DFT results

| Crystal | Space group | System | Functional | Remark | Vacuum work function [eV] |
|---|---|---|---|---|---|
| Au8Ge (110) surface | I4/mmm | 12.3 Å thick | HSE06 | - | 4.8 |
| AgCu9 (100) surface | C2/m | 12.1 Å thick | r²SCAN | - | 4.3 |
| In2AlSb3 (100) surface | Pmmn | 10.0 Å thick | r²SCAN | - | 4.3 |
| Zr2PtPdGa2 (11-20) surface | P-6m2 | 8.9 Å thick | optPBE-vdW | - | 4.7 |
| Au3InSbBi (100) surface | P2_1/m | 14.8 Å thick | r²SCAN | - | 4.2 |
| La5NS4 (110) surface | I4/mmm | 11.5 Å thick | r²SCAN | - | 1.8 |
| NbFeP | Pnma | (010) surface, 5.3 Å film | LDA | doubtful | 4.4 |
| CuSn2 (001) surface | Pnma | 17.6 Å thick | HSE06 | - | 4.5 |
| Nb4WSi3 | I4/mcm | (101) surface, 6.7 Å film | PBEsol | - | 4.1 |
| Hf3PtCu2Zn3 (10-10) surface | P-62m | 5.9 Å thick | r²SCAN | - | 3.7 |
| Rh2Co3 (101) surface | I4/mmm | 10.3 Å thick | PBEsol | - | 4.7 |
| TaCo (110) surface | Cmcm | 8.5 Å thick | HSE06 | - | 4.1 |